First-principles data

atomic fluorine adsorbed on platinum (111)
functional: detailed balance with unit sticking on RPBE//rev-vdW-DF2
remark: the same calculation in rev-vdW-DF2 missed its lab check on binding energies
log10 of the rate constant for desorption in s⁻¹ at 200 °C: -13.8
log10 of the rate constant for desorption in s⁻¹ at 300 °C: -8.9
log10 of the rate constant for desorption in s⁻¹ at 400 °C: -5.5